Simulation summary

V2RhC (space group No. 194), (11-20) face, film 5.7 angstroms in thickness | PET-OMat-S (machine-learned potential) | surface energy 2.8 J/m2